Simulation summary

beta-MgMoO4, window: 50 142 by DFT-r2SCAN -> strongest infrared line between 50 and 142 cm⁻¹ 127 cm⁻¹, strength of the strongest infrared line between 50 and 142 cm⁻¹ 4 km/mol per formula unit, strength per volume of all the infrared lines between 50 and 142 cm⁻¹ 0.06 km/mol per Å³, share of the strongest infrared line between 50 and 142 cm⁻¹ in the strength of all 0.00 %, highest vibration at Γ, without the longitudinal shift 990 cm⁻¹